Simulation summary

Task: estimate the r²SCAN+rVV10 result for the reaction F* + MoOCl4 → MoOFCl4* (bound by one of its O in the place of that F) on a-SiO2 with 4.1 F/nm² (1.45 nm² cell) (remark: one patch of a glass that a learned potential made; the slab has a lower form).
Answer: length of the new Mo-F bond in the product 1.87 Å and length of the new O-Si bond in the product 1.62 Å